At the r²SCAN+D3(BJ)-ATM level, Sr5Cu (space group P4/mmm) shows a N(E) within ~0.2 eV of EF of 1.031 states/eV per atom.
According to r²SCAN+rVV10, IrNiCu2 (space group C2/m) (biaxially strained by -1% in the (100) plane) has a N(E) within ~0.2 eV of EF of 0.853 states/eV per atom and an average band velocity magnitude at EF of 3.186 10⁵ m/s.
According to r²SCAN, La3LuCo4Sn2 (space group Amm2) (remark: doubtful: it relaxed to a cell whose proportions differ from the given one's by over 8%) has a N(E) within ~0.2 eV of EF of 0.661 states/eV per atom, a DOS spin polarization near EF of -29.51 % and a max. atomic spin moment ms of 1.444 μ_B.
At the GFN1-xTB (tight binding) level, SnSi6C3 (space group R3m) shows a N(E) within ~0.2 eV of EF of 0.180 states/eV per atom.
According to vdW-DF2, NiPtAl2 (space group P4/mmm) (applied [100]–[001] shear of +4.5%) has a N(E) within ~0.2 eV of EF of 0.429 states/eV per atom, an average band velocity magnitude at EF of 6.662 10⁵ m/s, an energy relative to the unstrained structure of 6.228 meV per atom and a shear stress of 3.122 GPa.
At the r²SCAN level, NaAuF4 (space group P4/mmm) shows a N(E) within ~0.2 eV of EF of 0.157 states/eV per atom.
According to rMS-RPBEl, Sn3Cd2SeTe4 (space group R3m) has a N(E) within ~0.2 eV of EF of 0.091 states/eV per atom.
According to AM05, CaSr3Pd (space group I4mm) (constrained to the BaSr3Pd lattice) has a N(E) within ~0.2 eV of EF of 0.759 states/eV per atom.
According to GGA-PBEsol, CsCl-type RhAl ((110) biaxial strain, ε∥ = +2%, ε⊥ = 0) has a N(E) within ~0.2 eV of EF of 0.351 states/eV per atom, an average band velocity magnitude at EF of 4.887 10⁵ m/s, an energy relative to the unstrained structure of 14.70 meV per atom and a mean biaxial stress (tension positive) of 8.630 GPa.
At the BEEF-vdW level, AgCo4 (space group I4/m) (constrained to the RhCo4 lattice) shows a N(E) within ~0.2 eV of EF of 0.914 states/eV per atom, a DOS spin polarization near EF of -69.14 % and a max. atomic spin moment ms of 1.629 μ_B.
At the GGA-PBEsol level, Hf2Ti2NbN5 (space group R-3m) shows a N(E) within ~0.2 eV of EF of 0.348 states/eV per atom, a Hill-averaged shear modulus GH of 170.2 GPa, a Young's modulus (Voigt–Reuss–Hill average) of 426.7 GPa, an elastic constant C11 of 493.7 GPa, an elastic constant C12 of 156.9 GPa and an elastic constant C13 of 208.5 GPa.
According to SCAN+rVV10, CoCuSb3 (space group P63mc) has a N(E) within ~0.2 eV of EF of 0.591 states/eV per atom.